With WC, we obtain for SrAgTeCl (space group P4/nmm, #129) a m<sub>h</sub>* (harmonic average over directions) of 0.465 m0.

Calculations on In<sub>3</sub>P<sub>2</sub>As (space group I-4m2, #119) with MN15-L yield a m<sub>h</sub>* (harmonic average over directions) of 0.155 m0.

With N12, we obtain for coesite (SiO2) (space group C2/c) (+0.8% biaxial strain in the (010) plane) a m<sub>h</sub>* (harmonic average over directions) of 5.160 m0.

Calculations on Ca3HfGeO7 (space group I4mm) with DFT-PBEsol yield a m<sub>h</sub>* (harmonic average over directions) of 1.285 m0.

Calculations on CH<sub>4</sub>N<sub>2</sub>Te (space group P2<sub>1</sub>2<sub>1</sub>2, #18) with vdW-DF-cx yield a m<sub>h</sub>* (harmonic average over directions) of 0.929 m0.

With M06-SX, we obtain for strontium peroxide (space group C2/c, #15) (+0.75% [010]/[001] shear strain) (remark: doubtful: the differences between the cells may be largely numerical noise or rounding) a m<sub>h</sub>* (harmonic average over directions) of 1.579 m0.

Calculations on Pb2CdS2Se (space group C2/m) with DFT-PBEsol (remark: doubtful: the gap is so narrow that the bands may be inverted) yield a m<sub>h</sub>* (harmonic average over directions) of 0.204 m0.

With TASK, we obtain for SnH3BrClF (space group Pnma) a m<sub>h</sub>* (harmonic average over directions) of 3.401 m0.

Calculations on Na<sub>2</sub>CdSTe (space group P3m1, #156) with DFT (LDA) yield a m<sub>h</sub>* (harmonic average over directions) of 0.308 m0.

With DFT (r2SCAN), we obtain for Sc<sub>4</sub>In<sub>2</sub>GaN<sub>7</sub> (space group I4mm, #107) a m<sub>h</sub>* (harmonic average over directions) of 0.761 m0.

With DFT-PBEsol, we obtain for cotunnite hafnium oxide (ε<sub>biax</sub> = -1.5% in the (001) plane) a m<sub>h</sub>* (harmonic average over directions) of 0.973 m0, an elastic strain energy of 6.819 meV atom⁻¹ and a mean in-plane normal stress in the tension-positive convention of -7.437 GPa.

Calculations on lanthanum zirconate pyrochlore with DFT-PBEsol (remark: doubtful) yield a m<sub>h</sub>* (harmonic average over directions) of 0.802 m0.

With DFT-PBEsol, we obtain for CuGaSiTe<sub>4</sub> (space group I-4, #82) (lattice fixed to that of CuInSiTe<sub>4</sub>) a m<sub>h</sub>* (harmonic average over directions) of 0.268 m0, a G<sub>VRH</sub> of 18.20 GPa, a Hill Young's modulus E<sub>H</sub> of 44.29 GPa, a second-order elastic constant C<sub>11</sub> of 44.55 GPa and a second-order elastic constant C<sub>12</sub> of 10.88 GPa.

With DFT (LDA), we obtain for Ge<sub>3</sub>Si<sub>3</sub>N<sub>8</sub> (space group R3, #146) (uniaxial [0001] strain of -1.5%) a m<sub>h</sub>* (harmonic average over directions) of 1.300 m0.

With DFT (LDA), we obtain for Bi<sub>2</sub>S<sub>2</sub>Se (space group Immm, #71) (remark: doubtful) a m<sub>h</sub>* (harmonic average over directions) of 0.213 m0.

With DFT-PBEsol, we obtain for Sr3MgFe2O9 (space group P-3m1) a m<sub>h</sub>* (harmonic average over directions) of 1.193 m0 and a maximum local spin moment of 2.231 μB.

Calculations on LaIrH6 (space group R-3m) with DFT (r2SCAN) yield a m<sub>h</sub>* (harmonic average over directions) of 0.468 m0, a G<sub>VRH</sub> of 46.18 GPa, a Hill Young's modulus E<sub>H</sub> of 114.6 GPa, a second-order elastic constant C<sub>11</sub> of 150.4 GPa, a second-order elastic constant C<sub>12</sub> of 40.55 GPa and a second-order elastic constant C<sub>13</sub> of 40.60 GPa.

With DFT (r2SCAN), we obtain for Mg2BeCd2HgS6 (space group Pm) a m<sub>h</sub>* (harmonic average over directions) of 0.538 m0.

Calculations on Pb<sub>4</sub>SSe<sub>3</sub> (space group Cmmm, #65) with TM (remark: doubtful) yield a m<sub>h</sub>* (harmonic average over directions) of 0.119 m0.

With mBJ, we obtain for aluminum monoxide (space group Imm2, #44) a m<sub>h</sub>* (harmonic average over directions) of 1.570 m0.

Calculations on KNbO3 (space group Amm2) with hybrid DFT (HSE06) (remark: doubtful) yield a m<sub>h</sub>* (harmonic average over directions) of 1.532 m0.

Calculations on ScSn2TaO6 (space group Fm-3m) with SCAN+rVV10 yield a m<sub>h</sub>* (harmonic average over directions) of 0.404 m0 and a median of the optical transition energies of 5.569 eV.

Calculations on Sr3In3Ge2TaO14 (space group P321) with r2SCAN-L (remark: doubtful) yield a m<sub>h</sub>* (harmonic average over directions) of 4.557 m0.

Calculations on MgCd<sub>4</sub>Te<sub>5</sub> (space group R3m, #160) with TASK yield a m<sub>h</sub>* (harmonic average over directions) of 0.342 m0.

Calculations on SnMnO<sub>4</sub> (space group P2<sub>1</sub>/c, #14) with DFT (r2SCAN) yield a m<sub>h</sub>* (harmonic average over directions) of 1.682 m0 and a maximum local spin moment of 2.810 μB.

With LAK, we obtain for MgGa<sub>2</sub>HfN<sub>4</sub> (space group P2/m, #10) (remark: doubtful) a m<sub>h</sub>* (harmonic average over directions) of 0.713 m0.

With r2SCAN+D3(BJ), we obtain for C<sub>4</sub>H<sub>4</sub>I<sub>2</sub>ZnN<sub>2</sub> (space group Imma, #74) (under 1.5 GPa pressure) a m<sub>h</sub>* (harmonic average over directions) of 0.580 m0.

With DFT-PBEsol, we obtain for KCdFBrCl (space group P1, #1) (remark: doubtful) a m<sub>h</sub>* (harmonic average over directions) of 3.411 m0.

Calculations on Ga<sub>4</sub>AlSb<sub>2</sub>As<sub>3</sub> (space group Imm2, #44) with DFT-PBEsol (remark: doubtful: the gap is so narrow that the bands may be inverted) yield a m<sub>h</sub>* (harmonic average over directions) of 0.053 m0.

Calculations on C<sub>10</sub>H<sub>14</sub>MgN<sub>4</sub>O<sub>8</sub> (space group P-1, #2) (under 2 GPa pressure) with DFT (LDA) (remark: doubtful) yield a m<sub>h</sub>* (harmonic average over directions) of 6.562 m0.

With DFT (r2SCAN), we obtain for Rb<sub>4</sub>O<sub>8</sub>ICl<sub>3</sub> (space group Imm2, #44) (uniaxial [010] strain of -1%) a m<sub>h</sub>* (harmonic average over directions) of 1.737 m0, an elastic strain energy of 0.233 meV atom⁻¹ and a longitudinal stress in uniaxial tension (+) or compression (−) of -0.269 GPa.

Calculations on KLaTi2O6 (space group Amm2) (on the lattice of KLaZr2O6) with BLYP yield a m<sub>h</sub>* (harmonic average over directions) of 1.473 m0.